Q: What does DFT (r2SCAN) give for eta-Ti3Zn3O?
A: The g(EF) is 0.63 per eV per atom.

Q: What does hybrid DFT (HSE06) give for Cs2K(CO3)2 (C2/m)?
A: The maximum absolute local magnetic moment on O (atomic-sphere integration) is 0.11 Bohr magnetons.